{"compound": "hexagonal UFe3B2", "space_group": "P6/mmm, No. 191", "system": "neutral U vacancy, supercell of 36 atoms", "method": "PBEsol", "remark": "doubtful", "density of states within about 0.4 eV of the Fermi level [states/eV per atom]": 0.961, "net spin moment of the cell [μB]": 0.887, "largest spin moment on one atom [μB]": 0.683}
{"compound": "tetragonal Ca2Ir4Ga3Al", "space_group": "P-4m2, No. 115", "method": "vdW-DF3-opt1", "density of states within about 0.4 eV of the Fermi level [states/eV per atom]": 0.389}